Calculated properties

Within HSE06, Mg2S2SeZn (Cmc2_1, #36) is found to have a scattering efficiency of the strongest Raman line above 50 cm⁻¹ in HSE06 of 13.8 10⁻⁹ per cm and steradian, a scattering efficiency of all the Raman lines above 50 cm⁻¹, longitudinal ones aside, in HSE06 of 77.5 10⁻⁹ per cm and steradian, a share of the strongest Raman line in the spectrum's area, in HSE06 of 18 % and a highest vibration at Γ, without the longitudinal shift, in HSE06 of 342 cm⁻¹.
Within HSE06, Zr3GeO8 (I-42m) is found to have a scattering efficiency of the strongest Raman line above 50 cm⁻¹ in HSE06 of 102.1 10⁻⁹ per cm and steradian, a scattering efficiency of all the Raman lines above 50 cm⁻¹, longitudinal ones aside, in HSE06 of 460.1 10⁻⁹ per cm and steradian, a share of the strongest Raman line in the spectrum's area, in HSE06 of 22 % and a highest vibration at Γ, without the longitudinal shift, in HSE06 of 777 cm⁻¹.